Simulation summary

1. HfZrO4 (space group Pc), vacancy–Al complex (Vac_O–Al_Zr), polar orthorhombic phase, Hf and Zr in alternate (001) planes, charge 0, spin 1/2, on the O site with 2 Hf and 2 Zr at a mean 2.19 Å, about C1 symmetry, nucleus: Zr with 6 O at 2.04 to 2.24 Å, with the most spin: PBEsol on HSE06 geometries (remark: hardly checked against measurements for such a metal; the orbital term is left out, and may be large; the isotropic part lacks core polarization) axial ⁹¹Zr hyperfine coupling b (A∥ = a + 2b) -13.6 MHz
2. a-SiO2 (4.1 OH/nm²), band of the O-H stretch of hydrogen-bonded OH bonded to Si (one mode per cell) at the reacting site after the step O-H* + (O)2Hf(NEtMe)2* → (O)3Hf(NEtMe)* + HNEtMe (earlier: Hf(NEtMe)4 binds at O-H and loses NEtMe as HNEtMe, then the grafted group loses NEtMe as HNEtMe to another O-H), 1.5 nm² cell: r2SCAN+rVV10 (remark: one small patch, and a learned potential made the glass; the product may have lower forms) mean length of the stretching bonds 0.973 Å, Cartesian force constant between the bond's two atoms (along the bond) 44.8 eV/Å², hydrogen-bond length from H to O 1.94 Å
3. dissociation of Ru(C6H6)(chd)* into Ru(cyclo[CCHCHCHCHCH])(chd)* and H* on Ru(0001) predosed with 7.5 CO per nm², 1.59 nm² cell, chd: 1,3-cyclohexadiene: r2SCAN+rVV10//rev-vdW-DF2 (remark: this method puts whole depositions too far uphill; an adsorbate's ring lies on the surface, and has nearly left its metal) reaction energy (each species adsorbed separately) -1.64 eV
4. aqueous-phase hydrolysis of the Si–O linkage in Si(CH3)2F-OSiH3, a cluster mimicking a low-dielectric-constant organosilicate, with the assistance of H3PO4, 3 further explicit waters, etchant at 1 mol/L, associative path: r2SCAN-D4/SMD//B3LYP-D4 (remark: this method missed its lab check) Gibbs energy barrier at 25 °C (largest rise from the reactants or any minimum reached first) 81.1 kJ/mol, log10 of the Eyring rate per bond in s⁻¹ (25 °C, 1 mol/L of etchant) -1.4
5. bare Ir(111), Cl atom (bonded to 3 Ir of the surface) of the adsorbed product of the step WCl5 → WCl4* + Cl*, coverage 0.98 per nm²: r2SCAN on r2SCAN+rVV10 geometries (remark: the product may have lower forms) Bader charge of Cl (ground state) -0.35 e, Bader charge of Cl (with the core hole, counting its charge) 0.02 e, adsorbate's gain of Bader electrons with the core hole (which overstates the charge transfer) 0.70
6. wurtzite GaN (space group P63mc), Li incorporated on the Ga sublattice, neutral, 2 unpaired electrons, 1e20 defects/cm³, averaged over directions: HSE06 (partly with r2SCAN force constants) + T-matrix and Boltzmann transport (remark: the same calculation in r2SCAN missed its lab check; leaves out scattering by the defect's spin or reorientation; the change in the bonds probably reaches beyond the atoms calculated; from a small supercell, whose images affect the defect strongly; rough, as its distortion may be an artifact of one k-point) lattice thermal conductivity at 300 K (with only the defect's mass change) 167 W/(m K), lattice thermal conductivity at 300 K (with only the defect's force-constant change) 78.9 W/(m K)
7. 4H-SiC, Ti–Mg complex (Ti_Si–Mg_Si), on the hexagonal site of Si and the quasi-cubic site of Si, net spin 3 μB at charge +1 and 2 μB at charge 0: HSE (remark: the spin is unsure; the pair isn't bound at some charges; such values missed their lab check) relaxation energy (charge +1, from the geometry of charge 0) 0.29 eV, Huang Rhys factor (charge +1, from the geometry of charge 0) 4.5, effective phonon energy (charge +1, along the +1/0 configuration coordinate) 53 meV, relaxation energy (charge 0, from the geometry of charge +1) 0.28 eV, Huang Rhys factor (charge 0, from the geometry of charge +1) 4.1, effective phonon energy (charge 0, along the +1/0 configuration coordinate) 55 meV
8. CuCl2(001), reaction Cu(SMe2)* + 2 Cl* → Cu vacancy + CuCl2(SMe2)(g) at a top Cu atom (originally bonded to 4 Cl), 1.67 nm² cell: r2SCAN+rVV10 (remark: not checked against measurements; a lower magnetic state may exist; a state may be metastable) desorption energy of the etch product 2.44 eV